Simulation summary

At the harmonic transition-state theory on optB88-vdW//rev-vdW-DF2 level, cleavage of Al(CH$_{3}$)$_{2}$Cl* into Al(CH$_{3}$)$_{2}$* and Cl* on Al$_{3}$Sc(111) with Al/Sc termination and 3.0 preadsorbed Cp per nm² (periodic surface cell of 2.03 square nanometres) (remark: the same calculation in rev-vdW-DF2 missed its lab check on clean surfaces' barriers; the saddle has no imaginary mode on a rigid slab; the surface itself rearranges; may include a further rebuilding of the surface; may be too fast, as any rise to the separated fragments isn't counted) shows a log10 of the reactive sticking probability at 300 °C, assuming no blocking by the layer of -0.6. According to harmonic transition-state theory on optB88-vdW//rev-vdW-DF2, the elementary step SiH$_{4}$* ⟶ SiH$_{3}$* + H* on an Ir(211) surface precovered with hexafluoroacetylacetonate at 1.6 nm⁻² (1.82 nm² cell, hfac: hexafluoroacetylacetonate) (remark: the same calculation in rev-vdW-DF2 missed its lab check on clean surfaces' barriers; the saddle is mainly another motion than the bond's breaking; may be too fast, as any rise to the separated fragments isn't counted; a reactant or product has no intact minimum) has a log10 of the reactive sticking probability at 300 °C, assuming no blocking by the layer of -2.5. At the harmonic transition-state theory on RPBE//rev-vdW-DF2 level, the reaction Rh(C2H4)2(acac)* → Rh(CH3C(O)CHC(CH2)O)(C2H4)2* + H* on Rh(211) precovered with 11.2 H per nm² (1.78 nm² cell, acac: acetylacetonate) (remark: any barrier to entering the layer is left out; may be too fast, as any rise to the separated fragments isn't counted) shows a log10 of the reactive sticking probability at 300 °C, assuming no blocking by the layer of -18.5. At the harmonic transition-state theory on r²SCAN+rVV10//rev-vdW-DF2 level, the TaBr$_{5}$* → TaBr$_{4}$* + Br* step on Al$_{3}$Ta(110) with Al termination and 7.2 Br per nm² preadsorbed (periodic surface cell of 1.4 square nanometres) (remark: the same calculation in rev-vdW-DF2 missed its lab check on clean surfaces' barriers; the layer has a lower arrangement that the search missed; the surface itself rearranges; the layer rearranges into a higher form than its reference, and a lower one may exist; may include a further rebuilding of the surface; only an estimate, as no saddle converged; may be too fast, as any rise to the separated fragments isn't counted) shows a log10 of the reactive sticking probability at 300 °C, assuming no blocking by the layer of -9.1. According to harmonic transition-state theory on r²SCAN+rVV10//rev-vdW-DF2, the reaction SiH3N(CH3)2* → N(CH3)2* + SiH3* on Si-terminated IrSi(011) (axes b < a < c) precovered with 19.1 Ir per nm² (periodic surface cell of 1.57 square nanometres) (remark: the same calculation in rev-vdW-DF2 missed its lab check on clean surfaces' barriers; only an estimate, as no saddle converged; may be too fast, as any rise to the separated fragments isn't counted; a reactant or product has no intact minimum; further bonds break past the saddle) has a log10 of the reactive sticking coefficient at 300 °C of 0.0. At the harmonic transition-state theory on rev-vdW-DF2 level, the reaction Ti(CH3)Cl3* → Ti(CH3)Cl2* + Cl* on Al-terminated γ-TiAl(110) precovered with 6.6 C2H5 per nm² (periodic surface cell of 1.37 square nanometres) (remark: this method missed its lab check on clean surfaces' barriers; the barrier may be far too high, as the path may not begin at the reactant's lowest pose; the surface itself rearranges; the layer rearranges into a higher form than its reference, and a lower one may exist; may include a further rebuilding of the surface; the barrier may be far too high, as the top wasn't joined to the reactant; no saddle, as the path falls straight to the products; may be too fast, as any rise to the separated fragments isn't counted) shows a log10 of the reactive sticking probability at 300 °C, assuming no blocking by the layer of -18.2. According to harmonic transition-state theory on rev-vdW-DF2, CH$_{3}$OH(ads) → CH$_{2}$OH(ads) + H(ads) on Ru(0001) at a CO precoverage of 5.9 nm⁻² (periodic surface cell of 1.02 square nanometres) (remark: this method missed its lab check on clean surfaces' barriers; any barrier to entering the layer is left out) has a log10 of the reactive sticking probability at 300 °C, assuming no blocking by the layer of -1.7. According to harmonic transition-state theory on rev-vdW-DF2, SiH$_{4}$* → SiH$_{3}$* + H* on TaSi$_{2}$(10-12), Si-terminated, 7.9 CH$_{3}$O nm⁻² precoverage (periodic surface cell of 1.53 square nanometres) (remark: this method missed its lab check on clean surfaces' barriers; the layer has a lower arrangement that the search missed; the surface itself rearranges; counts from the reactant's rearranged layer; the top may be too high, as its layer is in a higher form than the reactant's; the search may have missed a lower arrangement of the layer; may include a further rebuilding of the surface; any barrier to entering the layer is left out) has a log10 of the reactive sticking probability at 300 °C, assuming no blocking by the layer of -4.0. According to harmonic transition-state theory on RPBE//rev-vdW-DF2, the step SiH$_{2}$I$_{2}$* → SiH$_{2}$I* + I* on O-precovered CsCl-type RuSi(110) (Ru/Si termination, 12.3 O nm⁻²) (periodic surface cell of 0.97 square nanometres) (remark: the layer has a lower arrangement that the search missed; the surface itself rearranges; counts from the reactant's rearranged layer; the search may have missed a lower arrangement of the layer; may include a further rebuilding of the surface) has a log10 of the reactive sticking probability at 300 °C, assuming no blocking by the layer of -24.8. At the harmonic transition-state theory on r²SCAN+rVV10//rev-vdW-DF2 level, the reaction Ti(CH3)Cl3* → Ti(CH2)Cl3* + H* on Si-terminated C54-TiSi2(111) precovered with 5.9 I per nm² (1.36 nm² cell) (remark: the same calculation in rev-vdW-DF2 missed its lab check on clean surfaces' barriers; the layer has a lower arrangement that the search missed; the surface itself rearranges; may be too fast, as any rise to the separated fragments isn't counted) shows a log10 of the reactive sticking probability at 300 °C, assuming no blocking by the layer of -16.8. According to harmonic transition-state theory on rev-vdW-DF2, the reaction AlH(CH3)2* → AlH(CH3)* + CH3* on Al-terminated RuAl(100) precovered with 2.5 (EtCp) per nm² (periodic surface cell of 1.61 square nanometres) (remark: this method missed its lab check on clean surfaces' barriers; the barrier may be too high, as the path starts above the reactants' lowest state; the layer rearranges into a higher form than its reference, and a lower one may exist; the search may have missed a lower arrangement of the layer; the barrier may be too low, as DFT didn't follow the whole path) has a log10 of the reactive sticking probability at 300 °C, assuming no blocking by the layer of -9.9. At the harmonic transition-state theory on rev-vdW-DF2 level, cleavage of AlH(CH$_{3}$)$_{2}$* into Al(CH$_{3}$)$_{2}$* and H* on NiAl(110) with Al/Ni termination and 3.7 preadsorbed Cp per nm² (periodic surface cell of 1.64 square nanometres) (remark: this method missed its lab check on clean surfaces' barriers; the layer rearranges into a higher form than its reference, and a lower one may exist; any barrier to entering the layer is left out) shows a log10 of the reactive sticking probability at 300 °C, assuming no blocking by the layer of 0.0. At the harmonic transition-state theory on r²SCAN+rVV10//rev-vdW-DF2 level, the surface reaction MoO$_{2}$F$_{2}$_ads → MoOF$_{2}$_ads + O_ads on Mo(110) with 14.3 × 10¹⁴ cm⁻² of preadsorbed Al (periodic surface cell of 1.12 square nanometres) (remark: the same calculation in rev-vdW-DF2 missed its lab check on clean surfaces' barriers; may be too fast, as any rise to the separated fragments isn't counted) shows a log10 of the reactive sticking coefficient at 300 °C of 0.0. According to harmonic transition-state theory on rev-vdW-DF2, the reaction MoOCl4* → MoOCl3* + Cl* on Si-terminated Mo3Si(110) precovered with 8.9 Si per nm² (1.35 nm² cell) (remark: this method missed its lab check on clean surfaces' barriers; no saddle, as the path falls straight to the products; may be too fast, as any rise to the separated fragments isn't counted) has a log10 of the reactive sticking coefficient at 300 °C of 0.0. According to harmonic transition-state theory on rev-vdW-DF2, the reaction Co(tmeda)Cl2* → CoCl2* + tmeda* on Co/Si-terminated CoSi(100) precovered with 6.4 Cl per nm² (1.56 nm² cell, tmeda: tetramethylethylenediamine) (remark: this method missed its lab check on clean surfaces' barriers; the barrier may be far too high, as the path may not begin at the reactant's lowest pose; any barrier to entering the layer is left out; only an estimate, as no saddle converged; may be too fast, as any rise to the separated fragments isn't counted) has a log10 of the reactive sticking probability at 300 °C, assuming no blocking by the layer of -2.0. According to harmonic transition-state theory on RPBE//rev-vdW-DF2, the reaction Si3H8* → SiH3SiHSiH3* + H* on Si-terminated PtSi(011) (axes b < a < c) precovered with 15.8 Si per nm² (1.58 nm² cell) (remark: the surface itself rearranges; the search may have missed a lower arrangement of the layer) has a log10 of the reactive sticking coefficient at 300 °C of -13.3. According to harmonic transition-state theory on RPBE//rev-vdW-DF2, the reaction HI* → H* + I* on Si-terminated tetragonal MoSi2(112) precovered with 6.5 I per nm² (1.24 nm² cell) (remark: the layer has a lower arrangement that the search missed; the surface itself rearranges) has a log10 of the reactive sticking probability at 300 °C, assuming no blocking by the layer of -11.4. According to harmonic transition-state theory on optB88-vdW//rev-vdW-DF2, the decomposition of SiH$_{4}$* to SiH$_{3}$* + H* over silicon-terminated tetragonal WSi$_{2}$(112) with preadsorbed bromine (6.4 atoms/nm²) (periodic surface cell of 1.24 square nanometres) (remark: the same calculation in rev-vdW-DF2 missed its lab check on clean surfaces' barriers; the layer has a lower arrangement that the search missed; the surface itself rearranges) has a log10 of the reactive sticking probability at 300 °C, assuming no blocking by the layer of -8.3.